First-principles data

Compound & Space group & Method & Remark & Formation energy [eV per atom] \\
\hline
Mg$_6$LaSc & No. 123 & HSE06 & doubtful: it includes the strain energy of another functional's geometry & -0.1 \\
Ca2ScN3 & Immm & MS1 & - & -0.8 \\